Calculated properties

Q: What does optB86b-vdW give for trigonal Al3In3SbP2As3 (space group #157)?
A: The volume is 25.9 Å³ per atom.

Q: What does optB88-vdW give for the (110) facet of tetragonal Pt3Ir (space group #123) (5.9 Å thick film) (remark: doubtful: it includes the strain energy of another functional's geometry)?
A: The surface energy is 2.28 J/m².